{"compound": "ordered Sn0.75Si0.25", "space_group": "I-42d", "method": "SevenNet-l3i5 (machine-learned potential)", "energy of formation [eV/atom]": 0.19}
{"compound": "Sb4SeTe5", "space_group": "C2/m", "system": "sheet, 1 layer", "method": "r²SCAN", "remark": "doubtful: it includes the strain energy of another functional's geometry", "energy of formation [eV/atom]": -0.14}